Task: estimate the r2SCAN result for Co1 Mo2 Ni1 (Pmmm, #47).
Answer: per-atom electron population of the occupied Mo(4d) states 5.3, occupied Mo 4d band center relative to the Fermi level -2.96 eV, per-atom electron population of the occupied Co(3d) states 7.7, occupied Co 3d band center relative to the Fermi level -2.54 eV, per-atom electron population of the occupied Ni(3d) states 8.8 and occupied Ni 3d band center relative to the Fermi level -2.27 eV

Task: estimate the r2SCAN+rVV10 result for Ge1 La2 Se1 (P4/mmm, #123).
Answer: average QTAIM atomic volume of La 23.8 Å3, average QTAIM atomic volume of Ge 36.4 Å3 and average QTAIM atomic volume of Se 33.2 Å3

Task: estimate the r2SCAN result for Co3 Rh3 V2 (Pmmm, #47).
Answer: color coordinate L* 86, CIE a* -1, yellowness (b*) 0.00 and C* value in CIELAB color space 1

Q: What does r2SCAN shifted to the HSE06 gap give for Al2 Ca4 O11 Si2 (C2, #5)?
A: The E_onset (direct absorption, α = 1/μm) is 7.05 eV, the calculated blueshift of the absorption onset from the bandgap is 0.48 eV, the E_onset (direct absorption, α = 10/μm) is 7.84 eV, the α at 589 nm (direct transitions only) is 0.00 per μm and the ideal solar cell efficiency for a 0.5 μm thick absorber with direct absorption only is 0.0 %.

Q: What does r2SCAN+rVV10 give for C16H12CuN4O4 (C2/c)?
A: The ΔEf is -0.22 eV atom⁻¹.

Task: estimate the r2SCAN result for alpha-zirconium tetrafluoride.
Answer: average QTAIM atomic volume of Zr 9.2 Å3 and average QTAIM atomic volume of F 12.6 Å3

Task: estimate the r2SCAN result for Ag1 La2 O4 (I4/mmm, #139).
Answer: absorption cross section per unit volume of a small sphere in water from 400 to 700 nm 4.2 μm²/μm³ and absorption cross section per unit volume of a small sphere in water from 700 to 1350 nm 27 μm²/μm³

Task: estimate the r2SCAN result for La3Ag4P4O2 (I4/mmm).
Answer: La 5d partial density of states at the Fermi level per eV per La atom 0.10, La 4f partial density of states at the Fermi level per eV per La atom 0.049, Ag 4d partial density of states at the Fermi level per eV per Ag atom 0.091, P 3p partial density of states at the Fermi level per eV per P atom 0.40 and O 2p partial density of states at the Fermi level per eV per O atom 0.025

Task: estimate the r2SCAN result for Fe3 Ge5 Y2 (Ibam, #72).
Answer: mean Bader charge on yttrium atoms 1.67 e, mean Bader charge on iron atoms -0.10 e and mean Bader charge on germanium atoms -0.61 e

Task: estimate the HSE06 result for Ca2 Cu1 I1 O2 (R-3m, #166).
Answer: calculated direct gap Eg^dir 3.81 eV, calculated Eg^SOC 3.16 eV and calculated lowest direct energy gap with spin–orbit effects 3.41 eV

Q: What does r2SCAN give for Cr1 Fe1 Ge1 Mn1 (F-43m, #216)?
A: The ħω_p (intraband, unscreened) is 3.26 eV, the energy of the lowest plasmon mode is 19.54 eV, the total solar absorptance of an opaque surface is 53 %, the fraction of daylight transmitted by a 10-nm-thick film is 18 % and the interband ε2 averaged over 800–2500 nm is 12.

Task: estimate the r2SCAN result for Cu2 Ga1 O4 Sc1 (P-3m1, #164).
Answer: Cu-site Vzz -8.21 ×10²¹ V/m², asymmetry parameter η of the Cu EFG tensor 0.00, magnitude of CQ(Cu) 43.7 MHz, Cu NQR frequency ν_NQR (highest line) 21.8 MHz, Sc-site Vzz 2.29 ×10²¹ V/m² and asymmetry parameter η of the Sc EFG tensor 0.00